DFT results

hexagonal ScPd5 [P-62m] was studied in DFT-r2SCAN, where its optical absorption per unit volume of a small spherical particle in water between 400 and 700 nm equals 15 μm²/μm³ and its optical absorption per unit volume of a small spherical particle in water between 700 and 1350 nm equals 4.9 μm²/μm³.
K2PaOsO6 [Fm-3m] was studied in DFT-r2SCAN, where its mean atomic volume equals 14 Å³/atom.
Within DFT-r2SCAN, ScPd3Ga2 [P63/mmc] is found to have an unscreened Drude plasma energy of 4.84 eV, a minimum unscreened ħω_p over polarizations of 3.48 eV, an energy of the lowest plasmon mode of 13.20 eV, a −Re(ε)/Im(ε) at a wavelength of 633 nm of 0.35, a fraction of incident sunlight absorbed by an opaque specimen of 39 % and a luminous transmittance of a 10 nm thick film of 43 %.
Within DFT-r2SCAN, rhombohedral Zr3Pt4 [R-3] is found to have a main component V_zz of the EFG tensor at Zr of -3.19 ×10²¹ V/m², an electric field gradient asymmetry η at the zirconium nucleus of 0.24, an absolute value of the nuclear quadrupole coupling constant of zirconium of 13.6 MHz and a highest ν_NQR(Zr) of 4.03 MHz.
Within DFT-r2SCAN, tetragonal Zr4Zn [I4/m] is found to have a Zr 4d electron count per atom (filled states) of 3.2, an occupied Zr 4d band center relative to the Fermi level of -1.44 eV, a Zn 3d electron count per atom (filled states) of 9.9 and an occupied Zn 3d band center relative to the Fermi level of -6.96 eV.
Within r²SCAN+U shifted to the HSE06 gap, orthorhombic MgFeAlO4 [Imma] is found to have a refractive index n_a at 589 nm of 1.92, a refractive index for 589 nm light polarised parallel to the b-axis of 1.90 and a refractive index n_c at 589 nm of 1.94.
Within r²SCAN+rVV10, triclinic Rb2HgBe2Br6 [P-1] is found to have an energy above the convex hull of 62 meV/atom, an atomisation energy per atom of 3.07 eV atom⁻¹, a theoretical density of 4.08 g/cm^3 and a formation energy per atom including spin-orbit coupling of -1.323 eV atom⁻¹.
Ca6P3F [Cmc21] was studied in r²SCAN+rVV10, where its P 3p electron count per atom (filled states) equals 4.9, its occupied P 3p band center relative to the Fermi level equals -2.94 eV, its F 2p electron count per atom (filled states) equals 5.8 and its occupied F 2p band center relative to the Fermi level equals -8.34 eV.
Cs2Na2NpTe4 [C2/m] was studied in r²SCAN+rVV10, where its formation enthalpy equals -1.2 eV atom⁻¹.
orthorhombic Pd2CuP [Pnma] was studied in DFT-r2SCAN, where its imaginary part of the interband dielectric function at 0.5 eV equals 76, its imaginary part of the interband dielectric function at 0.75 eV equals 45, its imaginary part of the interband dielectric function at 1 eV equals 27, its imaginary part of the interband dielectric function at 1.25 eV equals 26, its imaginary part of the interband dielectric function at 1.5 eV equals 22 and its imaginary part of the interband dielectric function at 2 eV equals 14.
rhombohedral Cs3K3MnBr8 [R-3m] was studied in r²SCAN+U+rVV10, where its average electron effective mass equals 0.46 m_e.
triclinic Lu3CuO6 [P-1] was studied in r²SCAN shifted to the HSE06 gap, where its calculated absorption onset relative to the band gap equals 0.47 eV, its direct absorption onset at α = 10 μm⁻¹ equals 2.73 eV, its coefficient of direct absorption for 589 nm light equals 0.00 per μm and its ideal solar cell efficiency η (thickness L = 0.5 μm, direct absorption) equals 11.5 %.